DFT results

At the PET-OMat-S (machine-learned potential) level, Y2Mn2Ga2B in C2/m shows a lowest optical phonon frequency at Γ (imaginary shown as negative) of 100.5 cm-1.

At the vdW-DF2 level, barium bismuth oxide (BaBiO₃) in Pm3̄m (P = 2 GPa) shows a K_0 of 105 GPa. As measured, BaBiO3 (C2/m) has a bulk modulus of 157 GPa (high-pressure X-ray diffraction).

At the PBEsol level, double perovskite NaLa₂TaO₆ shows a V/N of 14 Å³ per atom.

At the PBEsol level, lead magnesium oxide (Pb₃MgO) in Pm3̄m shows a heat of formation of -0.3 eV/atom.

At the TASK level, PuIn2 in Cmmm (remark: not the ground state) shows a mean density of states in a window of roughly ±0.4 eV centred on E_F of 1.406 states/eV per atom and a highest spin moment of any atom of 5.612 Bohr magnetons.

At the PBEsol+DMFT level, TaTiMn intermetallic in Imma shows a maximum PM-phase persistent d-shell moment of 0.316 Bohr magnetons, a maximum instantaneous local moment of a d shell of 2.025 Bohr magnetons and a ratio of the quasiparticle effective mass to the band mass of 1.256.

At the PBEsol level, silver zinc sulfide (Ag₂ZnS₂) in P2₁/c shows a crystallographic density D_x of 6.218 g/cm^3, an average nearest-neighbor distance ⟨d_NN⟩ of 2.292 Å, a unit-cell edge length a of 3.977 Å, a b-axis length of 7.508 Å, a cell parameter along the c axis of 6.658 Å and a lattice angle β of the conventional cell of 111.9 deg.

At the PET-OMat-S (machine-learned potential) level, barium iron nitride (BaFeN₃) in Pmc2₁ shows a V/N of 18 Å³ per atom.

At the HSE06 level, aluminum gallium oxide (Al₃GaO₄) in C2 shows an energy at which optical absorption first reaches 10 per micrometre of 3.712 eV, a reflectance R at λ = 589 nm of 11.02 %, a real part of the complex refractive index at 589 nm of 1.994, an imaginary part of the refractive index at 589 nm of 0.000, a real part of the complex refractive index at 193 nm of 1.756 and an imaginary part of the refractive index at 193 nm of 0.641.

At the WC level, Hg2 P4 Si1 Sn1 in I4̄ (in the Hg₂GeSiP₄ lattice) shows a calculated minimum direct energy gap of 0.772 eV.

At the PBEsol level, Pd₂AlSn intermetallic in P2₁/c (ε_[001] = -2.4%, uniaxial) shows a mean density of states in a window of roughly ±0.4 eV centred on E_F of 0.273 states/eV per atom and a uniaxial stress (tension positive) of -2.406 GPa.

At the r2SCAN level, Cd3 Se1 Te4 Zn2 in Cm (P = 6 GPa) shows an electron band mass of 0.12 m_e.

According to PBEsol, sodium oxide (Na₂O) in Fd3̄m (biaxially strained by -1% in the (111) plane) has a strain energy per atom of 0.473 meV atom⁻¹ and an avg. in-plane stress (+ = tension) of -0.184 GPa.

According to HSE06, HfZr3Sb2As2 in P3m1 has a heat of formation of -1.1 eV/atom.

At the PBEsol+SOC level, FeGa2Al6 in P-62m (spins parallel) shows a magnetization M of 0.0 μB/atom.

According to rev-vdW-DF2, BiSnPS6 in R3 (+3% biaxial strain in the (0001) plane) has a strain energy per atom of 12.62 meV atom⁻¹ and an avg. in-plane stress (+ = tension) of 3.039 GPa.

At the MACE-MPA-0 (machine-learned potential) level, lead cadmium telluride (Pb₄CdTe₅) in C2/m shows a G_H of 17.13 GPa, an isotropic Young's modulus in the Voigt–Reuss–Hill (VRH) scheme of 44.84 GPa, a Hill-averaged Poisson ratio of 0.309, a polycrystalline P-wave velocity of 2.833 km s⁻¹, a polycrystalline shear wave velocity of 1.489 km s⁻¹ and a Debye temperature Θ_D from the average sound velocity of 153.1 K.

At the PBEsol level, FeB-type HfSi shows a heat of formation of -0.9 eV/atom. When it is measured, the formation enthalpy is -142.26 kJ/mol.

At the PBEsol level, Mn₃Pt₂PdNi₆ intermetallic in Pmm2 shows a heat of formation of -0.2 eV/atom.

At the r2SCAN level, yttrium tungsten sulfide (Y₆WS₁₂) in R3̄ (biaxially strained by -2.4% in the (0001) plane) shows an electron band mass of 0.78 m_e.

According to PBEsol, indium gallium silicide (In₈GaSi) in P1 has a heat of formation of 0.1 eV/atom.

According to BEEF-vdW, Sb2 Te1 Zn1 in R3m has a heat of formation of -0.2 eV/atom.

According to r2SCAN, Fe₅Co₂Ni intermetallic in R3m (biaxially strained by +2.4% in the (0001) plane) has a V/N of 12 Å³ per atom.

At the SevenNet-l3i5+D3(BJ) (machine-learned potential) level, cadmium mercury magnesium telluride (CdHg₃MgTe₅) in R3m (P = 1.5 GPa) shows a V/N of 33 Å³ per atom.

According to PBEsol, Rh₂CoBi intermetallic in I4/mmm has a heat of formation of 0.1 eV/atom.

According to r2SCAN, Mg1 Pb3 Se3 Te1 in Pm (remark: doubtful: it includes the strain energy of another functional's geometry) has a heat of formation of -0.8 eV/atom.

At the r2SCAN level, Ca2 Fe1 P2 Ru3 Si2 in Iba2 shows a V/N of 16 Å³ per atom.

According to LAK, MgNi2Ga in Fm-3m (on the lattice of MgPd2Ga) has a mean density of states in a window of roughly ±0.2 eV centred on E_F of 0.296 states/eV per atom, an average v_F of 7.311 10⁵ m/s, a spin polarisation near the Fermi level of 1.36 % and a highest spin moment of any atom of 0.727 Bohr magnetons.

At the r2SCAN level, PtPd₄Ag₃Au intermetallic in Imm2 shows a mean density of states in a window of roughly ±0.2 eV centred on E_F of 0.502 states/eV per atom.

At the sX-LDA level, As1 Ba2 O1 P1 Zn2 in Cm shows a calculated VBM–CBM gap of 1.3 eV.

At the PET-OMAD-S (machine-learned potential) level, Sc3Ga2Al2N7 in R3m shows a heat of formation of -1.3 eV/atom.

According to HSE06, Cs2KMoBrCl5 in I4mm has a highest spin moment of any atom of 2.540 Bohr magnetons.